1. SrWF5 (C2/c): r²SCAN+U paramagnetic Curie–Weiss temperature -5.4 K
2. In2SeS2 (P-3m1): r²SCAN+rVV10 mean Bader effective charge QB of In 1.35 e, mean Bader effective charge QB of Se -0.97 e, mean Bader effective charge QB of S -0.87 e
3. Au5In2Sb2 (P-3m1): r2SCAN meta-GGA bulk modulus B0 87 GPa
4. CaSe2 (Pa-3): r²SCAN+rVV10 electron effective mass m* 1.90 m₀
5. Ta2Rh9Cu (P4/mmm): r2SCAN meta-GGA enthalpy of formation -0.4 eV atom⁻¹
6. ZrPt5Sb (P4/mmm): r2SCAN meta-GGA n(Zr 4d) per atom summed over filled states 2.9, centre of gravity of the occupied Zr 4d states with respect to the Fermi energy -4.19 eV, n(Pt 5d) per atom summed over filled states 9.0, centre of gravity of the occupied Pt 5d states with respect to the Fermi energy -3.89 eV, n(Sb 5s) per atom summed over filled states 1.6, centre of gravity of the occupied Sb 5s states with respect to the Fermi energy -10.68 eV
7. TaP2NCl12 (C2/c): HSE06 hybrid DFT calculated band-gap energy 4.2 eV
8. CsTlGeS3 (P-1): r²SCAN+rVV10 calculated band-gap energy 2.1 eV